{"formula": "GaAl2AsSb2", "sg": "I-4m2", "xc": "PET-OMAD-S+D3(BJ) (machine-learned potential)", "B0 [GPa]": 60}
{"formula": "Al5 Ru1 W2", "sg": "P4/mmm", "xc": "PBEsol", "B0 [GPa]": 176}
{"formula": "Mo1 N4 Zr3", "sg": "P-6m2", "xc": "PBEsol", "B0 [GPa]": 282}
{"formula": "K1 S2 Ti1", "sg": "P-3m1", "xc": "PET-MAD-S 1.6 (machine-learned potential)", "B0 [GPa]": 61}
{"formula": "Mo1 N1 Ta1", "sg": "R3m", "xc": "PBEsol", "B0 [GPa]": 302}
{"formula": "C2 Hf1 Si1", "sg": "P3m1", "xc": "LDA", "B0 [GPa]": 180}
{"formula": "stishovite (SiO2)", "sg": "P4_2/mnm", "xc": "PBEsol", "B0 [GPa]": 292, "experiment": "bulk modulus 314 GPa (stishovite, isothermal)"}
{"formula": "ordered Sn0.25Si0.75", "sg": "P-4m2", "case": "(001) biaxial strain, ε = +1.5%", "xc": "PBEsol", "B0 [GPa]": 70}
{"formula": "As3 In4 N1", "sg": "P-43m", "xc": "PET-OMAD-S (machine-learned potential)", "B0 [GPa]": 67}
{"formula": "Cu1 Ir1 Mo1 W1", "sg": "Pmm2", "xc": "PBEsol", "B0 [GPa]": 297}
{"formula": "Ga1 Li1 Si1", "sg": "F-43m", "xc": "PBEsol", "B0 [GPa]": 63}
{"formula": "I1 In1", "sg": "Cmcm", "case": "at 2 gigapascals", "xc": "PET-OMAD-S (machine-learned potential)", "B0 [GPa]": 31}
{"formula": "T2-MgAl2C2", "sg": "P-3m1", "case": "(11-20) biaxial strain, ε = +0.8%", "xc": "PBEsol", "B0 [GPa]": 132}
{"formula": "Al1 Mo1 Ru2", "sg": "Fm-3m", "xc": "PBEsol", "B0 [GPa]": 266}
{"formula": "Ag3 B2 La1", "sg": "P6/mmm", "xc": "r2SCAN", "B0 [GPa]": 116}
{"formula": "Cu1 In1 Ni1", "sg": "I4mm", "xc": "MACE-MPA-0 (machine-learned potential)", "B0 [GPa]": 117}